Calculated properties

HSE06 with spin–orbit coupling predicts that half-Heusler TiIrAs [F-43m] has a undoped Seebeck coefficient with scattering by density of states (900 K) of -636 μV/K.

HSE06 with spin–orbit coupling gives BaAu2SiS4 [I222] a undoped Seebeck coefficient with scattering by density of states (900 K) of -406 μV/K.

r2SCAN with spin–orbit coupling gives Zr6O11 [Pmm2] (remark: The undoped crystal's own electrons and holes change the coefficient by 10 μV/K or more up to 10¹⁸ per cm³ at 600 K and up to 10¹⁹ at 900 K, and the second set's often at heavier doping and lower temperature too. Those values hang on the gap, and on giving electrons and holes the same relaxation time. r2SCAN usually makes a gap too narrow. HSE06 gives these bands a gap of 1.15 eV) a undoped Seebeck coefficient with scattering by density of states (600 K) of 167 μV/K and a undoped Seebeck coefficient with scattering by density of states (900 K) of 77 μV/K.

r2SCAN with spin–orbit coupling predicts that La3BiTe3 [R-3] (remark: The undoped crystal's own electrons and holes change the coefficient by 10 μV/K or more up to 10¹⁹ per cm³ at 600 K and up to 10²⁰ at 900 K, and the second set's often at heavier doping and lower temperature too. Those values, of which some even have their sign reversed, hang on the gap, and on giving electrons and holes the same relaxation time. r2SCAN usually makes a gap too narrow. HSE06 gives these bands a gap of 0.49 eV) has a undoped Seebeck coefficient with scattering by density of states (300 K) of -270 μV/K, a undoped Seebeck coefficient with scattering by density of states (600 K) of -159 μV/K and a undoped Seebeck coefficient with scattering by density of states (900 K) of -116 μV/K.

r2SCAN with spin–orbit coupling gives CaPb3 [Pm-3m] (remark: The undoped crystal's own electrons and holes change the coefficient by 10 μV/K or more up to 10²⁰ per cm³ at 300 K, up to 10²¹ at 600 K and up to 10²¹ at 900 K, and the second set's often at heavier doping and lower temperature too. Those values, of which some even have their sign reversed, hang on the overlap, and on giving electrons and holes the same relaxation time. r2SCAN can close a real gap. HSE06 gives these bands no gap) a undoped Seebeck coefficient with scattering by density of states (300 K) of 8 μV/K, a undoped Seebeck coefficient with scattering by density of states (600 K) of 12 μV/K and a undoped Seebeck coefficient with scattering by density of states (900 K) of 11 μV/K.

r2SCAN with spin–orbit coupling predicts that CaAg2S2 [P-3m1] has a undoped Seebeck coefficient with scattering by density of states (900 K) of -672 μV/K.

HSE06 with spin–orbit coupling gives Zr2FePtSb2 [I-42d] a undoped Seebeck coefficient with scattering by density of states (900 K) of -106 μV/K.

HSE06 with spin–orbit coupling predicts that MgGeSe2 [P-3m1] has a undoped Seebeck coefficient with scattering by density of states (900 K) of -694 μV/K.

HSE06 with spin–orbit coupling gives keutschite (AgCu2AsS4) a undoped Seebeck coefficient with scattering by density of states (600 K) of -788 μV/K and a undoped Seebeck coefficient with scattering by density of states (900 K) of -469 μV/K.

HSE06 with spin–orbit coupling predicts that Ba3CrO6 [Cmc21] (remark: The electrons are so heavy that they may hop rather than move in bands, which the calculation assumes) has a undoped Seebeck coefficient with scattering by density of states (900 K) of 1070 μV/K.

HSE06 with spin–orbit coupling gives Zr2RuPtSb2 [I-42d] a undoped Seebeck coefficient with scattering by density of states (900 K) of 178 μV/K.

HSE06 with spin–orbit coupling predicts that Be2Sn2As3P [C2] has a undoped Seebeck coefficient with scattering by density of states (600 K) of 402 μV/K and a undoped Seebeck coefficient with scattering by density of states (900 K) of 225 μV/K.

r2SCAN with spin–orbit coupling gives GeSe [R-3m] (remark: The undoped crystal's own electrons and holes change the coefficient by 10 μV/K or more up to 10¹⁹ per cm³ at 300 K, up to 10²⁰ at 600 K and up to 10²⁰ at 900 K, and the second set's often at heavier doping and lower temperature too. Those values, of which some even have their sign reversed, hang on the gap, and on giving electrons and holes the same relaxation time. r2SCAN usually makes a gap too narrow. HSE06 gives these bands a gap of 0.19 eV) a undoped Seebeck coefficient with scattering by density of states (300 K) of 23 μV/K, a undoped Seebeck coefficient with scattering by density of states (600 K) of 49 μV/K and a undoped Seebeck coefficient with scattering by density of states (900 K) of 52 μV/K.

r2SCAN with spin–orbit coupling gives HoPtBi [F-43m] (remark: The undoped crystal's own electrons and holes change the coefficient by 10 μV/K or more up to 10¹⁹ per cm³ at 300 K, up to 10²⁰ at 600 K and up to 10²⁰ at 900 K, and the second set's often at heavier doping and lower temperature too. Those values, of which some even have their sign reversed, hang on the overlap, and on giving electrons and holes the same relaxation time. In the DFT code and without spin-orbit coupling, HSE06 gives these bands no gap) a undoped Seebeck coefficient with scattering by density of states (300 K) of 10 μV/K, a undoped Seebeck coefficient with scattering by density of states (600 K) of 16 μV/K and a undoped Seebeck coefficient with scattering by density of states (900 K) of 14 μV/K.

HSE06 with spin–orbit coupling gives NaBeSb [P63/mmc] a undoped Seebeck coefficient with scattering by density of states (900 K) of 580 μV/K.

r2SCAN with spin–orbit coupling gives CoAsS [Pca21] (remark: The undoped crystal's own electrons and holes change the coefficient by 10 μV/K or more up to 10¹⁸ per cm³ at 900 K, and the second set's often at heavier doping and lower temperature too. Those values hang on the gap, and on giving electrons and holes the same relaxation time. r2SCAN usually makes a gap too narrow. HSE06 gives these bands a gap of 1.73 eV) a undoped Seebeck coefficient with scattering by density of states (600 K) of 595 μV/K and a undoped Seebeck coefficient with scattering by density of states (900 K) of 253 μV/K.

r2SCAN with spin–orbit coupling gives MgPdPt2O6 [Cmmm] (remark: The undoped crystal's own electrons and holes change the coefficient by 10 μV/K or more up to 10¹⁹ per cm³ at 900 K, and the second set's often at heavier doping and lower temperature too. Those values hang on the gap, and on giving electrons and holes the same relaxation time. r2SCAN usually makes a gap too narrow. HSE06 gives these bands a gap of 2.18 eV) a undoped Seebeck coefficient with scattering by density of states (600 K) of 486 μV/K and a undoped Seebeck coefficient with scattering by density of states (900 K) of 420 μV/K.

r2SCAN with spin–orbit coupling gives HfTiS4 [P2/m] (remark: The undoped crystal's own electrons and holes change the coefficient by 10 μV/K or more up to 10¹⁹ per cm³ at 600 K and up to 10¹⁹ at 900 K, and the second set's often at heavier doping and lower temperature too. Those values hang on the gap, and on giving electrons and holes the same relaxation time. r2SCAN usually makes a gap too narrow. HSE06 gives these bands a gap of 1.08 eV) a undoped Seebeck coefficient with scattering by density of states (300 K) of -79 μV/K, a undoped Seebeck coefficient with scattering by density of states (600 K) of 158 μV/K and a undoped Seebeck coefficient with scattering by density of states (900 K) of 188 μV/K.

r2SCAN with spin–orbit coupling gives PrRhC2 [Amm2] (remark: The undoped crystal's own electrons and holes change the coefficient by 10 μV/K or more up to 10²¹ per cm³ at 300 K, up to 10²¹ at 600 K and up to 10²¹ at 900 K, and the second set's often at heavier doping and lower temperature too. Those values, of which some even have their sign reversed, hang on the overlap, and on giving electrons and holes the same relaxation time. r2SCAN can close a real gap) a undoped Seebeck coefficient with scattering by density of states (300 K) of 2 μV/K, a undoped Seebeck coefficient with scattering by density of states (600 K) of 0 μV/K and a undoped Seebeck coefficient with scattering by density of states (900 K) of -5 μV/K.

r2SCAN with spin–orbit coupling predicts that Tc2P3 [C2/m] (remark: The undoped crystal's own electrons and holes change the coefficient by 10 μV/K or more up to 10²¹ per cm³ at 300 K, up to 10²¹ at 600 K and up to 10²¹ at 900 K, and the second set's often at heavier doping and lower temperature too. Those values hang on the overlap, and on giving electrons and holes the same relaxation time. r2SCAN can close a real gap. HSE06 gives these bands no gap) has a undoped Seebeck coefficient with scattering by density of states (300 K) of 13 μV/K, a undoped Seebeck coefficient with scattering by density of states (600 K) of 18 μV/K and a undoped Seebeck coefficient with scattering by density of states (900 K) of 16 μV/K.

HSE06 with spin–orbit coupling predicts that L12 LuAl3 has a undoped Seebeck coefficient with scattering by density of states (300 K) of 7 μV/K, a undoped Seebeck coefficient with scattering by density of states (600 K) of 6 μV/K and a undoped Seebeck coefficient with scattering by density of states (900 K) of 5 μV/K.

HSE06 with spin–orbit coupling gives Sc2Pt3Si2 [Pbam] a undoped Seebeck coefficient with scattering by density of states (300 K) of 13 μV/K, a undoped Seebeck coefficient with scattering by density of states (600 K) of 22 μV/K and a undoped Seebeck coefficient with scattering by density of states (900 K) of 24 μV/K.

r2SCAN with spin–orbit coupling predicts that MgHfPt2Sb2 [I-42d] (remark: The undoped crystal's own electrons and holes change the coefficient by 10 μV/K or more up to 10¹⁹ per cm³ at 300 K, up to 10¹⁹ at 600 K and up to 10²⁰ at 900 K, and the second set's often at heavier doping and lower temperature too. Those values hang on the gap, and on giving electrons and holes the same relaxation time. HSE06 gives these bands a gap of 0.07 eV) has a undoped Seebeck coefficient with scattering by density of states (300 K) of -102 μV/K, a undoped Seebeck coefficient with scattering by density of states (600 K) of -61 μV/K and a undoped Seebeck coefficient with scattering by density of states (900 K) of -37 μV/K.

HSE06 with spin–orbit coupling gives K2Au2P2Se6 [C2/m] a undoped Seebeck coefficient with scattering by density of states (900 K) of -898 μV/K.

r2SCAN with spin–orbit coupling gives Zn2SnGeN4 [I-4] (remark: The undoped crystal's own electrons and holes change the coefficient by 10 μV/K or more up to 10¹⁸ per cm³ at 900 K, and the second set's often at heavier doping and lower temperature too. Those values hang on the gap, and on giving electrons and holes the same relaxation time. r2SCAN usually makes a gap too narrow. HSE06 gives these bands a gap of 2.03 eV) a undoped Seebeck coefficient with scattering by density of states (900 K) of -581 μV/K.

r2SCAN with spin–orbit coupling gives Y2AgP2O [C2/m] (remark: The undoped crystal's own electrons and holes change the coefficient by 10 μV/K or more up to 10¹⁹ per cm³ at 300 K, up to 10²⁰ at 600 K and up to 10²⁰ at 900 K, and the second set's often at heavier doping and lower temperature too. Those values, of which some even have their sign reversed, hang on the gap, and on giving electrons and holes the same relaxation time. r2SCAN usually makes a gap too narrow. HSE06 gives these bands a gap of 0.35 eV) a undoped Seebeck coefficient with scattering by density of states (300 K) of -122 μV/K, a undoped Seebeck coefficient with scattering by density of states (600 K) of -80 μV/K and a undoped Seebeck coefficient with scattering by density of states (900 K) of -66 μV/K.

HSE06 with spin–orbit coupling predicts that wurtzite BP has a undoped Seebeck coefficient with scattering by density of states (900 K) of -133 μV/K.

r2SCAN with spin–orbit coupling predicts that BeCdSi2As4 [I-4] has a undoped Seebeck coefficient with scattering by density of states (900 K) of 151 μV/K.

HSE06 with spin–orbit coupling gives cubic TlI a undoped Seebeck coefficient with scattering by density of states (900 K) of -689 μV/K.

r2SCAN with spin–orbit coupling gives K2Cd2O3 [P21/c] (remark: The undoped crystal's own electrons and holes change the coefficient by 10 μV/K or more up to 10¹⁸ per cm³ at 900 K, and the second set's often at heavier doping and lower temperature too. Those values hang on the gap, and on giving electrons and holes the same relaxation time. r2SCAN usually makes a gap too narrow. HSE06 gives these bands a gap of 1.93 eV) a undoped Seebeck coefficient with scattering by density of states (600 K) of -888 μV/K and a undoped Seebeck coefficient with scattering by density of states (900 K) of -574 μV/K.

HSE06 with spin–orbit coupling gives Cu2ZnSnS4 [I-42m] a undoped Seebeck coefficient with scattering by density of states (600 K) of -958 μV/K and a undoped Seebeck coefficient with scattering by density of states (900 K) of -631 μV/K.

HSE06 with spin–orbit coupling predicts that MgTiN2 [Pnma] has a undoped Seebeck coefficient with scattering by density of states (900 K) of 716 μV/K.